Calculated properties

Q: What does RPBE//r²SCAN+rVV10 give for the reaction BCl3(g) → BCl2* + Cl* (dissociative adsorption; BCl2 goes to the Ge rest atom and Cl to the Ge adatom) at an adatom and the nearest rest atom (bare Ge and bare Ge) on clean Ge(111)-2x2, adatom model (1.66 nm² supercell) (remark: r2SCAN+rVV10 missed its lab check on barriers)?
A: The activation energy with respect to the adsorbed reactant is 0.43 eV, the ΔETS with reactants at infinite separation as reference is 0.41 eV and the Ea,rev is 0.57 eV.

Q: What does HSE06 ΔSCF on r²SCAN+rVV10 geometries give for a surface Ga atom (bonded to 3 N, and to I of the adsorbate; 0.1 Å below the adsorbate-free surface's top heavy atom) beside reacted SiH2I2 (split into H2ISi (on Ga and N) and I (on Ga)) on clean (10-10) surface of GaN (adsorbate coverage of 1.01 per nm²) (remark: its lab check passed, but had no case like this; other products may be lower)?
A: The Ga 2p3/2 core-level shift with respect to the substrate line is 0.30 eV.

Q: What does TASK give for interstitial O near the interface of HfO2/SiO2 on Si(110) (4.1 Å into the amorphous HfO2 from interface 3, the second interface of SiO2 with HfO2, bonded to 2 Hf + 1 O at charge 0, bonded to 3 Hf at charge -2) (remark: one site in one model; shallow levels aren't counted; the defect moves or rebonds away from this site; its depth differs with its charge)?
A: The defect charge stable across the Si bandgap is -2 e.

Task: estimate the r²SCAN with semicore states result for an O atom (bonded to 3 In and 1 Zn at 2.10 to 2.22 Å) in a-InGaZnO (In:Ga:Zn = 2:1:2) (pristine structure from quench run 5) (remark: such values missed their lab check; a learned potential made the glass).
Answer: ¹⁷O C_Q -2.57 MHz

Q: What does r²SCAN give for an O atom (bonded to 3 In and 1 Zn; 2.83 Å from the defect) at interstitial H (charge +1; as a hydroxyl; nearest metals Zn at 2.4 Å, In at 2.5 Å, In at 2.6 Å, In at 2.7 Å and In at 3.0 Å) in a-InGaZnO (In:Ga:Zn = 5:1:6) (remark: not checked against measurements; a learned potential made the glass; the structure isn't a minimum in HSE06; without the cell's charged background, about 0.2 eV higher per unit of positive charge; with the core hole its sign may differ)?
A: The initial-state oxygen 1s core-electron binding energy minus its mean value in the film without defects is 0.07 eV and the defect-induced initial-state shift in the O 1s binding energy of the same atom is 0.11 eV.

Task: estimate the B2GP-PLYP-D3(BJ)//ωB97X-D3(BJ) result for gaseous TaO(OH) (name: hydroxooxotantalum) (remark: not checked against measurements; lacks much of the ion's spin-orbit lowering).
Answer: adiabatic electron affinity EA_ad 1.20 eV

Task: estimate the r²SCAN on r²SCAN+rVV10 geometries result for a surface O atom (bonded to H and Ta, and to Hf of the adsorbate; 1.9 Å below the adsorbate-free surface's top heavy atom) beside intact adsorbed HfCl4 on amorphous Ta2O5 surface with OH at an areal density of 4.7 nm⁻² (adsorbate coverage of 0.79 per nm²) (remark: one small patch, and a learned potential made the glass; the surface is metastable, as it has a lower form).
Answer: net Bader charge of the oxygen atom in the ground state -1.30 e and Bader charge of O with the core hole (hole charge included) -0.80 e

Q: What does rev-vdW-DF2 give for solid Ga(hfac)(Me)2 (hypothetical molecular solid isotypic with the indium analogue, ordered approximant of a disordered crystal, I41/a, Z(primitive) = 8) (remark: this method missed its lab check on differences between like compounds)?
A: The ZPE correction to the sublimation energy is -2.8 kJ/mol.

Task: estimate the DD-PBE0 on HSE06 geometries result for N_O–N_O in rutile germanium dioxide (charge +1, spin 1/2, about C1 symmetry, nucleus: Ge with 5 O at 1.87 to 1.89 Å and 1 N at 2.08 Å, 3.11 Å from the atom with the most spin) (remark: this charge is never the stable one; the isotropic part lacks core polarization).
Answer: a_iso(⁷³Ge) -22.2 MHz and b(⁷³Ge) (hyperfine tensor with A∥ = a + 2b) -1.87 MHz

Q: What does HSE06 on r²SCAN geometries give for an O atom (neighbours Ga at 1.85 Å (which has 3 O), Ga at 1.90 Å (4 O), Ga at 1.90 Å (4 O); 1.91 Å from the defect) at an O vacancy holding one H (charge +1; as H on metal; the missing O was bonded to 3 Ga; nearest metals Ga at 1.8 Å, Ga at 1.9 Å, Ga at 2.5 Å, Zn at 3.4 Å and Zn at 3.6 Å) in amorphous Ga-Zn mixed oxide with a molar Ga-to-Zn ratio of 1:2 (remark: such values missed their lab check; a learned potential made the glass; includes a lasting rearrangement of the glass)?
A: The ¹⁷O C_Q is 5.76 MHz and the quadrupolar asymmetry parameter ηQ is 0.35.

Q: What does ωB97M-V/C-PCM//B3LYP-D4 give for the aqueous cleavage of the Ti-O bond of Ti(OH)3-OTi(OH)3 (a cluster model of TiO2) by acid hydrolysis with H3O⁺ (6 further explicit waters, etchant at 1 mol/L, hydrolysis) (remark: this method missed its lab check; includes the metal's uptake of water; the metal may hold too few waters; forms with a further bridge, which can be much lower, were left out)?
A: The free energy of the pre-reaction complex with respect to the isolated reactants at 25 °C is -49.4 kJ/mol, the Gibbs energy of the activated complex for titanium–oxygen bond rupture minus that of the isolated reactants at 25 °C is 5.7 kJ/mol and the ΔGPC relative to isolated reactants (T = 25 °C) is -12.4 kJ/mol.

Q: What does HSE give for Ge on Zr's site next to Ge on Zr's site in monoclinic ZrO2 (space group P21/c) (charge -1, spin 1/2, about C1 symmetry, nucleus: O with 1 Ge at 1.84 Å and 2 Zr at 2.07 to 2.15 Å, 1.84 Å from the atom with the most spin) (remark: this charge is never the stable one)?
A: The oxygen-17 hyperfine interaction tensor eigenvalue closest to zero is -36.6 MHz, the principal component of A(¹⁷O) with the second-largest magnitude is -36.8 MHz, the largest-magnitude principal value of the ¹⁷O hyperfine tensor is -78.2 MHz and the core correction A1c to the ¹⁷O Fermi-contact hyperfine coupling is 10.7 MHz.